DFT results

an O vacancy in amorphous InGaZnO4 (cooled at 270 K/ps), 168-atom sample no. 5, Fermi level at the conduction band minimum, against ½O2; DD-PBE0 (remark: a learned potential made the glass; not checked against measurements); minimum formation energy among the sites for charge 0: 2.11 eV